compound, space group, system, functional, atomic volume [A^3/atom]
Al3B2Sb3As2, No. 160, -, r²SCAN, 22.7
Pt3Ge, No. 140, 9 GPa, r²SCAN, 14.8
LaLuO3, Pnma, -, GGA-PBEsol, 14.4
CdPbCl6, No. 148, -, mBEEF, 27.3